When gaseous AlH2(CF3) (name: dihydrido(trifluoromethyl)aluminium) is calculated with PBE0-D3(BJ)//ωB97X-D3(BJ) (remark: not checked against measurements), the adiabatic ionisation potential (AIP) for forming the rearranged cation is 9.61 eV, the vertical electron affinity is 0.71 eV, the electron affinity E(optimized neutral) − E(optimized anion) is 1.13 eV and the vertical detachment energy of the anion is 1.91 eV.
We ran DFT-PBEsol on rutile TiO2 with 2 Sn for Ti in 8 formula units (one quasi-random cell, stress-free) (remark: not checked against measurements) and found that its E_form from 0.75 rutile-type TiO₂ + 0.25 rutile-type SnO₂ is 72.9 meV per formula unit.
When a Br atom (bonded to B, and to Cu of the surface; one of 3 alike) of intact adsorbed BBr3 on pristine Cu(111) (coverage 1.14 per nm²) is calculated with r2SCAN on r2SCAN+rVV10 geometries (remark: at best metastable, as a reacted form is lower), the ground-state Bader charge of Br is -0.48 e, the final-state partial charge on Br from Bader analysis, including the charge of the core hole is 0.02 e and the Bader electron gain ΔN of the adsorbate in response to core ionization (overestimates the transferred charge) is 0.61.
When the Si-O bond-breaking reaction between H2O and Si(OH)F₂-OH in liquid water (3 further explicit waters, in pure water, associative path) is calculated with r2SCAN-D4/SMD//B3LYP-D4 (remark: this method missed its lab check), the ΔGRC relative to isolated reactants (T = 25 °C) is -1.6 kJ/mol, the G(TS1) − G(separated reactants) for Si–O formation at 25 °C is 23.7 kJ/mol, the ΔGIM relative to the sum of the isolated reactants (adduct intermediate, T = 25 °C) is 12.8 kJ/mol, the Gibbs free energy of TS2 (Si–O bond cleavage with 2 H transfers) relative to the separated reactants at 25 °C is 58.1 kJ/mol and the free energy of the product complex with respect to the isolated reactants at 25 °C is -1.2 kJ/mol.